Computed values

compound  case  functional  remark  result
Si₂H₆* decomposition to SiH₃SiH₂* and H* on the (0001) face of ruthenium carrying 1.9 acetylacetonate groups per square nanometer  1.59 nm² cell, acac: acetylacetonate  rev-vdW-DF2  this method missed its lab check on clean surfaces' barriers; an adsorbate has partly split; an adsorbed state may be short-lived  reverse barrier referenced to the products adsorbed separately 0.12 eV
N₂H₄* + Cl* → NH₂NH* + HCl* on Mo(110) (5.3 Cl/nm² precoverage)  1.12 nm² cell  r2SCAN+rVV10//rev-vdW-DF2  the same calculation in rev-vdW-DF2 missed its lab check on clean surfaces' barriers; an adsorbed state may be short-lived; the layer rearranges into a higher form than its reference, and a lower one may exist  reverse barrier referenced to the products adsorbed separately 0.50 eV
scission of surface-bound CCHCHCHCCHCHC into surface-bound CHCHCHC and CCHCHC on Rh(111) predosed with O to 6.0 atoms/nm²  1.01 nm² cell  optB88-vdW//rev-vdW-DF2  the same calculation in rev-vdW-DF2 missed its lab check on clean surfaces' barriers; the layer rearranges into a higher form than its reference, and a lower one may exist  reverse barrier referenced to the products adsorbed separately 0.74 eV; coverage-induced shift of the transition-state energy from its clean-surface value, both relative to the gas phase 1.42 eV
reaction MoBr* → Mo* + Br* on Si-terminated tetragonal MoSi2(112) precovered with 7.3 Si per nm²  1.24 nm² cell  r2SCAN+rVV10//rev-vdW-DF2  the same calculation in rev-vdW-DF2 missed its lab check on clean surfaces' barriers; the surface itself rearranges; the layer rearranges into a lower form than its reference; the search may have missed a lower arrangement of the layer; only an estimate, as no saddle converged  reverse barrier referenced to the products adsorbed separately 0.40 eV
C₂H₅* dissociation to C₂H₄* + H* over O-precovered (10.9 nm⁻²), Al-terminated θ-CuAl₂(001)  1.46 nm² cell  r2SCAN+rVV10//rev-vdW-DF2  the same calculation in rev-vdW-DF2 missed its lab check on clean surfaces' barriers; the surface itself rearranges; the layer rearranges into a higher form than its reference, and a lower one may exist; the layer has a lower arrangement that the search missed; may include a further rebuilding of the surface  reverse barrier referenced to the products adsorbed separately 1.09 eV
surface reaction AlH(CH₃)₂(ads) → Al(CH₃)₂(ads) + H(ads) on NiAl(110) (Al/Ni termination, Al precoverage 12.8 nm⁻²)  0.94 nm² cell  rev-vdW-DF2  this method missed its lab check on clean surfaces' barriers; an adsorbed state may be short-lived; the surface itself rearranges; the top lies below the separated reactants or products  reverse barrier referenced to the products adsorbed separately -0.04 eV
HCl* → Cl* + H* on O-precovered Ir(111) (5.8 O/nm²)  1.03 nm² cell  rev-vdW-DF2  this method missed its lab check on clean surfaces' barriers  reverse barrier referenced to the products adsorbed separately 0.86 eV; coverage-induced shift of the transition-state energy from its clean-surface value, both relative to the gas phase -0.05 eV